| Formula | Symmetry | Case | Functional | Remark | Result |
|---|---|---|---|---|---|
| PbCd₃SeTe₃ | Pmm2 | neutral vacancy on the Pb sublattice (V_Pb), supercell size: 32 atoms, reference: pure elements | vdW-DF3-opt2 | doubtful: it includes the strain energy of another functional's geometry | E_f 1.70 eV |
| Cs₂CuAuI₆ | I4/mmm | - | vdW-DF2 | - | theoretical direct band gap 1.079 eV |
| AgAl₆ | I4/mmm | - | EAM (force field) | - | frequency of the lowest Γ-point optical mode (negative values denote imaginary frequencies) 59.81 cm-1 |
| Hf₄FePt | P4/mcc | neutral vacancy on the Pt sublattice (V_Pt), supercell size: 24 atoms, reference: pure elements | DFT-HSE06 | doubtful: it includes the strain energy of another functional's geometry | E_f 3.82 eV |
| Sn₂InSbSe₅ | Cmc2₁ | two-dimensional structure, 1L | HSE12s | - | theoretical energy band gap 1.56 eV |
| MgCN₂ (magnesium cyanamide) | R3̄m | - | DFT (LDA) | - | theoretical largest spacing between adjacent energy levels near the Fermi level 3.616 eV; theoretical gap between the highest occupied and lowest unoccupied levels 3.616 eV |
| PdAu₆In₂ | C2/m | (010)-oriented surface, 6.2 Å thick film | DFT-r2SCAN | - | work function φ 4.76 eV |
| Nb₄CoAs | P4/mcc | (101)-oriented surface, 7.8 Å thick film | rMS-RPBEl | - | N(E) within ~0.2 eV of E_F 0.888 states/eV per atom |
| V₂CdBr₆ | - | neutral vacancy on the Br sublattice (v_Br) (next to 3 V) in a sheet, supercell size: 27 atoms, reference: pure elements | r²SCAN+rVV10 | not the ground state | E_f 4.08 eV |
| scheelite-type strontium molybdate | - | K substitutional on Sr (K_Sr), 1-in-8 replacement | DFT (LDA) | doubtful: it includes the strain energy of another functional's geometry | ΔE_sub 5.64 eV |
| La₂CoPtGe₄ | Amm2 | - | SevenNet-0 (machine-learned potential) | without LO-TO splitting | highest-frequency Γ mode without LO–TO splitting 237 cm-1 |
| tetragonal silver indium diselenide | - | Hg substitutional on In (Hg_In), 1-in-10 replacement | optB86b-vdW | - | theoretical gap between the highest occupied and lowest unoccupied levels 0.000 eV |
| MoPt₅Cu₄ | P4/mmm | (110)-oriented surface, 5.8 Å thick film | PET-OMAD-S (machine-learned potential) | - | surface energy γ 2.27 J/m2 |
| zircon-type holmium chromate | - | - | DFT-PBEsol | doubtful | maximum local spin moment 3.683 Bohr magnetons |
| Cr₄Al | I4/m | (110)-oriented surface, 13.6 Å thick film | rMGGAC | - | N(E) within ~0.2 eV of E_F 0.574 states/eV per atom |
| RuCo₂Cu | I4̄m2 | (100)-oriented surface, 3.5 Å thick film | DFT-HSE06 | - | N(E) within ~0.2 eV of E_F 0.305 states/eV per atom; spin polarization P close to the Fermi level -3.61 %; maximum local spin moment 2.321 Bohr magnetons |
| NiBF₅ | C2/c | O substitutional on F (O_F) (site 1 of 3), 1-in-20 replacement | DFT-PBEsol | not the ground state | ΔE_sub 2.21 eV |
| ordered AlP₀.₂₅As₀.₇₅ | P3m1 | - | r²SCAN+rVV10 | - | ΔH_f -0.63 eV per atom |
| TcCl3 | C2/m | sheet, 3 layers | r²SCAN+D3(BJ) | - | cleavage energy E_cl 0.25 J/m2 |
| Cd₃Hg₂ZnTe₆ | Pm | neutral Cd-on-Te antisite defect (Cd_Te) (site 1 of 6), 24-site supercell | DFT-HSE06 | - | theoretical largest spacing between adjacent energy levels near the Fermi level 0.501 eV; theoretical gap between the highest occupied and lowest unoccupied levels 0.501 eV |
| Ca₂Cu₃Zn | P6₃/mmc | (101̄0)-oriented surface, 9.2 Å thick film | WC | doubtful | N(E) within ~0.2 eV of E_F 0.520 states/eV per atom |
| Ni₅SnAs₂ | - | (001)-cut slab, ≈11-Å-thick layer, indices in the ordered crystal's lattice basis | DFT-PBEsol | - | cell parameter a 3.684 Å; unit-cell parameter b 5.159 Å; average nearest-neighbour interatomic distance 2.365 Å; thickness d from the bottommost to the topmost atom 10.14 Å |
| Pt₂CuZn | P4/mmm | neutral vacancy on the Pt sublattice (V_Pt), supercell size: 32 atoms, reference: pure elements | DFT-r2SCAN | - | E_f 1.66 eV |
| ordered Cd₀.₂Hg₀.₂Zn₀.₆Te | Cm | - | PET-OMAD-S (machine-learned potential) | - | frequency of the lowest Γ-point optical mode (negative values denote imaginary frequencies) 25.40 cm-1 |
| YHfSb | P4/nmm | neutral H interstitial defect (Hᵢ), supercell size: 24 atoms, reference: pure elements | DFT-PBEsol | - | E_f -0.84 eV |
| ordered Hg₀.₅Zn₀.₅Se | P4̄m2 | Cl substitutional on Se (Cl_Se), 1-in-16 replacement | DFT-r2SCAN | doubtful | ΔE_sub 0.22 eV |
| CaZnHf2N4 | Cmcm | Lu substituting for Ca, 1 in 4 | DFT-r2SCAN | - | cell parameter a 3.247 Å; unit-cell parameter b 10.82 Å; lattice parameter c 11.23 Å; doped-site bond distance d_avg, averaged over the 2 nearest neighbours 2.297 Å; relative change in mean atomic volume -1.409 % |
| LiAl₂Pt₃Pd₆ | C2/m | - | PET-OMAD-S (machine-learned potential) | - | Hill-averaged shear modulus G_H 61.91 GPa; modulus of elasticity (Hill average) 166.5 GPa; frequency of the highest optical mode at Γ in the computed cell 356.8 cm-1; mixing energy relative to LiPtPd₂ and AlPtPd₂ in the P4/mmm structure 1.203 meV atom⁻¹; Poisson's ratio ν_H in the Hill approximation 0.345; v_L (polycrystal) 4.564 km/s |
| ordered MgGe₀.₅Si₀.₅N₂ | Pmn2₁ | In substitutional on Si (In_Si), 1-in-4 replacement | MACE-MPA-0 (machine-learned potential) | - | ΔE_sub 4.37 eV |
| NbWMo₄ | Cmm2 | (100)-oriented surface, 9.5 Å thick film | mBEEF | - | work function φ 3.95 eV |
| HfTi₄NbN₆ | P4mm | Pb substitutional on Hf (Pb_Hf), 1-in-4 replacement | DFT-PBEsol | - | N(E) within ~0.4 eV of E_F 0.352 states/eV per atom |
| NaBC | P6̄m2 | - | DFT-HSE06 | - | cell volume per atom 9.5 A^3/atom |